Computed values

DFT-r2SCAN run on (111) A15 W surface, slab thickness = 4.0 Å finished: vacuum work function = 4.60 eV; vs experiment: W (Im-3m): work function = 4.36 eV ((111) face)
rSCAN run on Ga2NAs [P3m1] finished: theoretical band gap = 0.00 eV
DFT-PBE run on (010) monoclinic ordered GaAs0.5P0.5 surface [Cm, #8], slab thickness = 17.6 Å (remark: doubtful: it includes the strain energy of another functional's geometry) finished: surface energy = 0.60 J/m^2
DFT-PBE run on TaSi2C3 [P3m1] finished: electronic DOS in a window of about ±0.4 eV centered on the Fermi energy = 0.315 states/eV per atom
PBEsol+D3(BJ) run on trigonal ordered Mg1.5Zn0.5Si0.5Ge0.5O4 [P3m1, #156] finished: theoretical band gap = 3.35 eV
LAK run on tetragonal ZnS [P42/mnm, #136], neutral H_i, 32 atoms per supercell finished: total magnetic moment per cell = 1 μB, largest local magnetic moment (spin contribution) = 0.262 μB
PBE+D3(BJ) run on monoclinic ordered Hf0.4Zr0.6S2 [C2/m, #12] finished: theoretical band gap = 0.71 eV
DFT-r2SCAN run on GaAlN2 [P1], C substituting for N (site 3 of 6), 1 in 12 finished: theoretical maximum gap around the Fermi energy = 2.271 eV, theoretical energy gap between occupied and unoccupied states = 0.295 eV
DFT (LDA) run on (010) monoclinic Ga2S3 surface, slab thickness = 9.5 Å finished: mean distance to the closest neighbouring atom = 2.230 angstrom, geometric slab thickness excluding atomic radii = 9.314 angstrom, shortest interatomic contact = 2.160 angstrom
PBE0@PBE run on orthorhombic ordered Ge0.25Si0.75O2 [Cmmm, #65], neutral Ge_Si (site 2 of 2), 24 atoms per supercell finished: theoretical maximum gap around the Fermi energy = 6.737 eV, theoretical energy gap between occupied and unoccupied states = 6.737 eV
DFT-PBE run on Al2TeSe, neutral Te vacancy in a sheet, 36-atom cell finished: theoretical maximum gap around the Fermi energy = 1.157 eV, theoretical energy gap between occupied and unoccupied states = 1.157 eV
PBE+D3(BJ) run on Sb2SSeTe [R3m] finished: min. optical phonon freq. at Γ (imag. as negative) = 49.85 cm⁻¹